{"formula": "wurtzite aluminum nitride", "sg": "P6_3mc, No. 186", "case": "complex of Al-site Mg and Al-site Hf, charge +1, spin 1/2, about Cs symmetry, nucleus: N with 4 Al at 1.89 to 1.90 Å, 2.89 Å from the atom with the most spin, mean of 2 alike", "xc": "DD-PBE0 on HSE06 geometries", "isotropic ¹⁴N hfcc [MHz]": 2.47, "¹⁴N anisotropic hyperfine constant b (A∥ = a + 2b) [MHz]": 3.34, "¹⁴N NQCC [MHz]": 0.40, "Voronoi atomic spin population ρ [electrons]": 0.059}
{"formula": "hexagonal boron nitride", "case": "complex of B-site Be and B-site Be, at the measured lattice, charge +1, spin 3/2, about C1 symmetry, nucleus: N with 2 B at 1.45 Å and 1 Be at 1.66 Å, 2.68 Å from the atom with the most spin", "xc": "HSE06", "isotropic ¹⁴N hfcc [MHz]": 7.61, "¹⁴N anisotropic hyperfine constant b (A∥ = a + 2b) [MHz]": 7.65, "¹⁴N NQCC [MHz]": 3.49, "quadrupolar asymmetry parameter ηQ": 0.45, "Voronoi atomic spin population ρ [electrons]": 0.485, "site-projected net spin of s character (PAW sphere) [electrons]": 0.014}
{"formula": "wurtzite GaN", "sg": "P63mc", "case": "Al on Ga's site next to Ca on Ga's site, charge 0, spin 1/2, about C1 symmetry, nucleus: N with 3 Ga at 1.96 to 1.98 Å and 1 Ca at 2.26 Å, with the most spin", "xc": "HSE06", "isotropic ¹⁴N hfcc [MHz]": 28.0, "¹⁴N anisotropic hyperfine constant b (A∥ = a + 2b) [MHz]": 36.0, "¹⁴N NQCC [MHz]": 3.99, "quadrupolar asymmetry parameter ηQ": 0.02, "Voronoi atomic spin population ρ [electrons]": 0.765, "site-projected net spin of s character (PAW sphere) [electrons]": 0.020}
{"formula": "β-silicon nitride", "case": "complex of antisite Si on the N sublattice and Si-site Hf, charge 0, spin 1/2, on the N site with 3 Si at a mean 1.74 Å, about C1 symmetry, nucleus: N with 4 Si at 1.80 to 2.03 Å, 2.03 Å from the atom with the most spin", "xc": "PBEsol on HSE06 geometries", "isotropic ¹⁴N hfcc [MHz]": 2.54, "¹⁴N anisotropic hyperfine constant b (A∥ = a + 2b) [MHz]": 2.27, "¹⁴N NQCC [MHz]": -1.17, "Voronoi atomic spin population ρ [electrons]": 0.041}